First-principles data

Within SevenNet-0+D3(BJ) (machine-learned potential), scheelite-type hafnium silicate [I4_1/a] is found to have an enthalpy of formation of -3.25 eV/atom. As measured, HfSiO4 (hafnon (zircon structure), I41/amd) has a formation enthalpy of -2050.6 kJ/mol (298 K, drop solution calorimetry).